Calculated properties

Al2 C1 S1 (I-42d, No. 122), chlorine incorporated on the sulfur sublattice, 1/10 substitution by hybrid DFT (HSE06) => calculated largest Eg near the Fermi energy 2.502 eV, calculated E_gap (HOMO-LUMO) 0.000 eV
Mo1 Pt8 (I4/mmm, No. 139), (1 0 0) slab, 8.3 Å thin film by DFT (LDA) => vacuum work function 5.59 eV
Ag1 Rh2 Se4 (I41/amd, No. 141), neutral silver-on-rhodium antisite defect, 28-atom supercell, elemental reference states by DFT (r2SCAN) => defect formation enthalpy ΔHf 1.92 eV
Si13C (Imm2), neutral Si vacancy (site 4 of 7), 28-atom cell, C-rich by hybrid DFT (HSE06) (remark: doubtful: it includes the strain energy of another functional's geometry) => defect formation enthalpy ΔHf 3.92 eV
Nb4 Ru1 (C2/m, No. 12) by MACE-MPA-0 (machine-learned potential) (remark: without LO-TO splitting) => highest optical phonon frequency at Γ 237 cm-1
Ag1 Cd1 Cu1 Ge1 Se2 Te2 (P1, No. 1) by DFT (PBEsol) => volume 26.6 Å3/atom
GaGeSb (R-3m) by DFT (PBEsol) => volume 26.7 Å3/atom
Al5 Co1 (I4/mcm, No. 140), neutral cobalt self-interstitial, aluminum-rich, 24 atoms/cell by PET-OMat-S (machine-learned potential) => defect formation enthalpy ΔHf 0.99 eV